NiSi in Pmmn, with the a axis shorter than b / r2SCAN (remark: not checked against measurements) / areal ballistic conductance for transport normal to the (111) plane 0.543 ×10¹⁵ S/m² / mean ballistic G/A, averaged over all planes 0.555 ×10¹⁵ S/m²
hexagonal SnTa3S6 in P63/mcm, #193, at the r2SCAN equilibrium geometry / r2SCAN with spin–orbit coupling / areal ballistic conductance for transport normal to the (0001) plane 0.0422 ×10¹⁵ S/m² / areal ballistic conductance for transport normal to the (10-10) plane 0.243 ×10¹⁵ S/m² / areal ballistic conductance for transport normal to the (11-20) plane 0.245 ×10¹⁵ S/m² / areal ballistic conductance for transport normal to the (10-11) plane 0.230 ×10¹⁵ S/m²